DFT results

r2SCAN predicts that Lu2SbO2 [I4/mmm] has a bulk modulus of 85 GPa.

HSE06 gives strontium molybdenum selenide (SrMoSe4) [I4_1/amd] a theoretical smallest direct gap of 1.329 eV and a hole mass (harmonic mean over directions) of 1.384 m_e.

MACE-MPA-0 (machine-learned potential) gives MnCr2SiSe6 [R3] (+1% biaxial strain in the (0001) plane) an energy relative to the unstrained cell of 1.493 meV/atom and a mean in-plane stress, positive in tension of 1.158 GPa.

PBEsol predicts that Ba2BiBr [R-3m] (-2% biaxial strain in the (0001) plane) has a volume of 41.0 Å³ per atom.

PBEsol gives high quartz (SiO2) a lowest optical phonon at the zone centre (negative if imaginary) of -65.13 cm⁻¹, a mean electronic relative permittivity of 2.370, a long-wavelength refractive index (mean over directions) of 1.540 and a birefringence (extraordinary less ordinary index) of 0.006. In the lab, it shows a refractive index of 1.535 (high-temperature quartz, at 589 nm, mean index) and a size of the birefringence of 0.0066 (β-quartz, at 589 nm). In the lab, SiO2 (amorphous) shows an electronic permittivity of 2.25.

MACE-MPA-0 (machine-learned potential) predicts that Au9Zn2 [C2/m] (remark: without LO-TO splitting) has a highest zone-center phonon of 129 cm⁻¹.

PBEsol predicts that ytterbium nickel palladium antimonide (Yb2NiPdSb2) [P-4m2] has a density of 9.591 g/cm³, a mean distance to the nearest neighbour of 2.739 Å, a lattice constant a of 4.504 Å, a lattice constant c of 6.440 Å and a mean distance from the Ni site to its 8 nearest neighbours of 2.733 Å.

PBEsol gives intermetallic Ru8Ag [I4/mmm] a density of states within about 0.2 eV of the Fermi level of 0.898 states/eV per atom.

rVV10 predicts that lead zinc telluride (PbZnTe2) [R3m] has a theoretical band gap of 0.65 eV.

LDA predicts that zinc blende MnTe (-0.75% (111) biaxial strain) has an orbital moment of the most magnetic element of 0.052 μB, an energy relative to the unstrained cell of 0.596 meV/atom and a mean in-plane stress, positive in tension of -0.418 GPa.

HSE06 gives LiLa2AuO2S2 [P-4m2] a theoretical band gap of 2.44 eV.

r2SCAN predicts that PdAuAg2In6 [P2] (on the lattice of PdAuAg2Sn6) has a theoretical band gap of 0.00 eV.

PBEsol predicts that ordered BaZr0.5Ti0.5O3 [P4/mmm] has a density of 6.213 g/cm³, a mean distance to the nearest neighbour of 2.169 Å, a lattice constant a of 4.096 Å, a lattice constant c of 8.121 Å and a mean distance from the Ti site to its 6 nearest neighbours of 2.010 Å.

HISS gives Hf3Ru4Zn [R-3m] a theoretical band gap of 0.00 eV.

LDA gives ordered W0.5Mo0.5Se0.75Te1.25 [Cm] (at p = 8 GPa) a theoretical smallest direct gap of 0.922 eV.

N12 predicts that SO3 [P-421c] (at 4 GPa) has a theoretical smallest direct gap of 5.839 eV.

PBEsol predicts that Na7Ag5Sb4O16 [P2] has a formation energy of -1.27 eV per atom.

LDA gives zinc-blende CdS [F-43m] (+0.75% shear strain between [110] and [001]) a theoretical smallest direct gap of 0.896 eV. In the lab, unstrained CdS (sphalerite, F-43m) shows a band gap of 2.42 eV (298 K).

r2SCAN gives Ga3BNAs3 [Cm] a theoretical band gap of 0.00 eV.

WC predicts that PtAu2AgIn2 [R3m] (at 6 GPa) has a density of states within about 0.2 eV of the Fermi level of 0.374 states/eV per atom.

PBEsol gives ordered Sr0.25Ca0.75Mg [P4/mmm] a theoretical band gap of 0.00 eV.

MN15-L gives Mo2CrRhN [P4/mmm] (remark: doubtful) a density of states within about 0.2 eV of the Fermi level of 0.714 states/eV per atom, a spin polarisation near the Fermi level of -5.35 % and a largest spin moment on one atom of 2.841 μB.

HLE17 predicts that cesium rubidium copper antimonide (Cs4RbCuSb2) [R-3m] (+2% strain applied along the [1-100] axis) has a theoretical band gap of 1.17 eV.

MACE-MPA-0 (machine-learned potential) gives lead beryllium zinc selenide (PbBeZn2Se4) [P3m1] a volume of 25.3 Å³ per atom.